Simulation summary

r²SCAN predicts that a v_Cu⁰ center in L1₁-ordered CuPt (Cu-rich conditions) has an E_form of 1.0 eV.